DFT results

(110)-oriented AuCa2Pd surface (Fm-3m), 12.5-Å-thick slab by LDA -> E_vac − EF 3.1 eV
(0001)-oriented cobalt surface (P6/mmm), 11.2-Å-thick slab by GGA-PBEsol -> E_vac − EF 4.9 eV [experiment: Co (P63/mmc): work function = 5.2 eV (single crystal, (0001) face, angle-resolved photoemission)]
(001)-oriented Ni2Pt surface (Cmcm), 9.2-Å-thick slab by HSE (remark: doubtful: the cells may be in different spin or electronic states, so their differences needn't come from the stated change) -> E_vac − EF 4.5 eV
IrPtSi (F-43m), (110) surface, 11.9 Å film by LDA -> E_vac − EF 5.4 eV
(110)-oriented AlCr5 surface (P4/mmm), 4.1-Å-thick slab by GGA-PBEsol -> E_vac − EF 4.9 eV
(11-20)-oriented CaNiSi2 surface (P63/mmc), 7.7-Å-thick slab by r2SCAN+rVV10 -> E_vac − EF 4.0 eV
(100)-oriented B2CoIrSr surface (I-4m2), 5.6-Å-thick slab by HSE -> E_vac − EF 3.8 eV
(001)-oriented Al4FeLa surface (Pmma), 13.8-Å-thick slab by AM05 -> E_vac − EF 2.6 eV
(001)-oriented GaInZn surface (C2/m), 11.9-Å-thick slab by GGA-PBEsol -> E_vac − EF 4.1 eV
(10-10)-oriented As2LaMgNi2 surface (P-3m1), 10.7-Å-thick slab by GGA-PBEsol -> E_vac − EF 4.6 eV
(001)-oriented In6LaNi4 surface (I-42m), 4.7-Å-thick slab by HISS -> E_vac − EF 4.1 eV
(110)-oriented Al4Mn surface (I4/m), 8.8-Å-thick slab by LDA -> E_vac − EF 4.3 eV
(100)-oriented B2NiRh3 surface (C2/m), 16.4-Å-thick slab by r2SCAN+rVV10 -> E_vac − EF 4.9 eV
(100)-oriented Mo2Nb3W surface (Cmmm), 9.0-Å-thick slab by r2SCAN+SOC (remark: doubtful: the cells may differ in a second way, such as a distortion that only some of them made, so their differences needn't come from the stated change) -> E_vac − EF 4.5 eV
GaMgRu, slab cut parallel to the (110) plane, approximately 14 Å thick, with Sn on the outermost Ga sites by HISS -> E_vac − EF 4.3 eV
(110)-oriented AuCuPt4 surface (P4/mmm), 3.9-Å-thick slab by r2SCAN+SOC -> E_vac − EF 5.5 eV